| Crystal | Space group | Case | Method | Remark | Result |
|---|---|---|---|---|---|
| WMn2B4 | Immm | (001) surface | DFT (r2SCAN) | on (001), next to Mn | adsorption energy ΔE_ads of H2 dissociated into neighboring fragments, calculated with r2SCAN 0.19 eV |
| HfZn | Cmcm | - | DFT (r2SCAN) | - | D_calc 11.18 g/cm3; formation energy with respect to competing phases 26 meV/atom; cohesive energy Ec 4.14 eV per atom; density of states at the Fermi energy 0.77 per eV per atom |
| Ti4Ni4Si7 | I4/mmm | (312) surface, no spin | DFT (r2SCAN) | - | electron work function 4.47 eV |
| La3VO6 | Cmc21 | - | hybrid DFT (HSE06) | the magnetic order is undecided | highest magnetic moment on any atom 1.44 μ_B; saturation magnetisation μ_0M_s 0.15 T; energy change from FM to the most stable non-FM ordering 0.0 meV per magnetic atom |
| LiSr2Zn | Amm2 | - | DFT (r2SCAN) | - | computed energy band gap 0.00 eV |
| SrPt7(SO4)8 | P-1 | - | hybrid DFT (HSE06) | - | ΔHf -1.11 eV per atom |
| cubic La3SbO | Pm-3m, #221 | - | r2SCAN+rVV10 | - | B0 82 GPa |
| matlockite-type BaBrF | P4/nmm, #129 | - | DFT (r2SCAN) | - | shear modulus μ 19 GPa; E 50 GPa |
| orthorhombic Pt2Cu7 | Fmmm, #69 | - | DFT (r2SCAN) | - | D_calc 12.43 g/cm3; formation energy with respect to competing phases 93 meV/atom; cohesive energy Ec 4.34 eV per atom; density of states at the Fermi energy 0.37 per eV per atom |
| tetragonal Pd3Pt2 | I4/mmm, #139 | - | DFT-PBEsol | - | B0 240 GPa |
| triclinic MnHf7O16 | P1, #1 | - | r2SCAN0 | - | D_calc 9.66 g/cm3; formation energy with respect to competing phases 46 meV/atom |
| orthorhombic Y2InSn3 | Amm2, #38 | - | DFT (r2SCAN) | - | B0 61 GPa |
| BaNbS3 | P63/mmc | - | DFT-PBEsol | - | D_calc 4.85 g/cm3; formation energy with respect to competing phases 34 meV/atom; density of states at the Fermi energy 0.32 per eV per atom |
| ThAsS | P4/nmm | - | DFT (r2SCAN) | - | D_calc 8.31 g/cm3; formation energy with respect to competing phases 29 meV/atom; cohesive energy Ec 5.68 eV per atom; density of states at the Fermi energy 0.34 per eV per atom |
| Ti4SnSe8 | P-3m1 | - | r2SCAN+rVV10 | the magnetic order is undecided | net magnetization 0.03 μB per atom |
| monoclinic YRh16Pt7 | Cm, #8 | - | DFT (r2SCAN) | - | mean atomic volume 14.6 Å^3/atom |